Calculated properties

According to r²SCAN+rVV10, Bi(0001) on Ni2B(101) (CuAl2 structure) has a work of separation of 1.93 J/m², a work of adhesion (at most twice the metal's surface energy) of 0.62 J/m², a contact angle of 0 degrees and a spacing of 1.48 Å.